First-principles data

With SCAN, we obtain for KLaZr2O6 [Amm2] a volume of 14.2 Å³/atom. Calculations on rhombohedral CdPbSSe [No. 160] with PW91 yield a volume of 32.4 Å³/atom.